Simulation summary

Calculations on substitutional N on an O site with added H near the amorphous SiO2/amorphous InGaZnO4 interface (1.3 Å into the amorphous SiO2 from interface 1) with HISS (remark: one site in one model; shallow levels aren't counted; the passivant doesn't stay bonded at the defect) yield a lowest-formation-energy charge state with the Fermi level at the valence band edge of amorphous InGaZnO4 of 1 e and an equilibrium defect charge in the n-type limit, E_F = E_C of amorphous InGaZnO4 of 0.00 e.